Calculated properties

Calculations on Zr2Ta2NbCo [C2/m] with DFT (r2SCAN) yield an atomic volume of 18.6 Å³/atom.
Calculations on β-acetonitrile (methyl cyanide) [Cmc2_1] with HSE06+D3 yield an electron effective mass of 1.25 m_e.
Calculations on GaAl3P3As [R3m] with TPSS yield an E_form of -0.55 eV/atom.
With DFT (r2SCAN), we obtain for Pd5CoCu4Bi2 [Cm] an electronic density of states near the Fermi level (within about 0.4 eV) of 0.458 states/eV per atom, a spin polarisation near the Fermi level of -16.54 % and a maximum local spin moment of 2.081 Bohr magnetons.
Calculations on Mn4Pd5 [I4/mmm] with DFT (r2SCAN) (remark: not the ground state) yield a net magnetization of 2.04 μB per atom.
Calculations on C4H12Br4CuN2 [C2/c] (at 9 GPa) with PBEsol+D3(BJ) yield a net magnetization of 0.04 μB per atom.
Calculations on Pb3Zn3SeTe5 [P3m1] with DFT (PBEsol) yield an E_form of -0.26 eV/atom.
Calculations on TaMnPd6 [P4/mmm] with DFT (LDA) yield an atomic volume of 14.3 Å³/atom.
Calculations on Co2CuSi2 [R3m] with DFT (PBEsol) (remark: doubtful: the average over energy may be far from the value at the Fermi level itself, and can even change the other way) yield an electronic density of states near the Fermi level (within about 0.2 eV) of 0.550 states/eV per atom.
With TASK, we obtain for C8H7BrSe2 [P-1] (remark: doubtful) a direction-averaged hole mass m_h (harmonic mean) of 2.427 m_e.
Calculations on PtPdSi2 [P2_1/m] (+3.6% biaxial strain in the (010) plane) with optB88-vdW yield an electronic density of states near the Fermi level (within about 0.2 eV) of 0.278 states/eV per atom, an E(ε) − E(0) of 21.45 meV atom⁻¹ and an avg. in-plane stress (+ = tension) of 5.670 GPa.
With DD-r2SCANH, we obtain for SrPbZn2Cl8 [I-4] a calculated lowest direct bandgap of 6.660 eV and a median optical excitation energy of 11.22 eV.
Calculations on SrYMg4Pt2 [Amm2] (-1% uniaxial strain along [100]) with rev-vdW-DF2 yield an electronic density of states near the Fermi level (within about 0.2 eV) of 0.595 states/eV per atom.
With r2SCAN+D3(BJ), we obtain for Hf2Zr2Se7Te [Cm] (+2% uniaxial strain along [001], other dimensions held) a mean NN distance of 2.697 Å, a shortest Zr–neighbor distance in the first coordination shell of 2.674 Å and a d_max from Zr to its first coordination shell of 2.897 Å.
Calculations on Ta3Pt2 [I4/mmm] (on the lattice of Ta3Au2) with DFT (r2SCAN) yield an electronic density of states near the Fermi level (within about 0.2 eV) of 0.720 states/eV per atom.
With SevenNet-l3i5 (machine-learned potential), we obtain for Cs2YScTe4 [P-3m1] an atomic volume of 38.8 Å³/atom.
With hybrid DFT (HSE06), we obtain for argyrodite Li6PO5Br (+1.5% biaxial strain in the (001) plane) an atomic volume of 11.1 Å³/atom.
With PET-OMat-S (machine-learned potential), we obtain for Hf2InN [R-3m] (-1% uniaxial strain along [11-20]) an E(ε) − E(0) of 1.104 meV atom⁻¹ and a uniaxial stress (+ tensile, − compressive) of -2.064 GPa.
Calculations on TiRh4Zn2Ge [P4/mmm] (+1% biaxial strain in the (001) plane) with r2SCAN+SOC yield an electronic density of states near the Fermi level (within about 0.2 eV) of 0.311 states/eV per atom.
Calculations on Ba2In5Al3 [P-4m2] with DFT (r2SCAN) yield an atomic volume of 27.5 Å³/atom.
With DFT (r2SCAN), we obtain for HfCuGa2 [Cmcm] a ρ of 10.12 g/cm³, a mean NN distance of 2.583 Å, a cell length a of 3.977 Å, a unit cell dimension b of 9.898 Å, a unit cell dimension c of 6.358 Å and a mean bond length between the Hf site and its 17 nearest neighbours of 3.091 Å.
With AM05, we obtain for BaCu2TiS4 [I222] an electron effective mass of 0.90 m_e.
With DFT (r2SCAN), we obtain for stannite-type Cu2ZnSiTe4 (+0.8% biaxial strain in the (001) plane) an atomic volume of 26.8 Å³/atom.
With DFT (PBEsol), we obtain for Ni6HfGe4 [P-6m2] a wavenumber of the lowest-lying optical phonon at the Brillouin zone centre (negative if imaginary) of 75.93 cm-1.
With DFT (PBEsol), we obtain for BaPdLiGa [R3m] a Debye temperature (elastic) of 182.8 K.
With r2SCAN+rVV10, we obtain for HfFe4Zr [F-43m] (-2% uniaxial strain along [001]) a net magnetization of 1.19 μB per atom.
With rSCAN, we obtain for Mg3MoN3 [Cmcm] (+0.8% biaxial strain in the (001) plane) an electronic density of states near the Fermi level (within about 0.4 eV) of 0.094 states/eV per atom.
Calculations on Sc2ZnAl [P4/mmm] with GAM yield an electronic density of states near the Fermi level (within about 0.2 eV) of 0.618 states/eV per atom, a ⟨v_F⟩ of 3.459 10⁵ m/s, a polycrystalline shear modulus in the Voigt-Reuss-Hill approximation of 56.64 GPa, a VRH-averaged elastic modulus E of 139.0 GPa, a ν_H of 0.227 and a longitudinal wave velocity of the polycrystalline aggregate of 6.338 km s⁻¹.
With vdW-DF-cx, we obtain for Ca2RuPtO6 [C2/m] a net magnetization of 0.14 μB per atom.
With PET-MAD-S 1.6 (machine-learned potential), we obtain for LiAlSe2 (lithium aluminum diselenide) [I-42d] an atomic volume of 23.2 Å³/atom.
Calculations on Mg2HfZrRh2Ga2 [P-4m2] (P-4m2 order with 100% unlike pairs) with DFT (r2SCAN) yield a cell length a of 4.561 Å, a unit cell dimension c of 6.466 Å, a ρ of 8.193 g/cm³ and a mean NN distance of 2.783 Å.
With OFR2, we obtain for Cr5NiS8 [P2/m] a net magnetization of 1.09 μB per atom.